compound, space group, functional, shear modulus μ [GPa], Young's modulus [GPa]
Hg2La, P6/mmm, r²SCAN+D4, 26, 68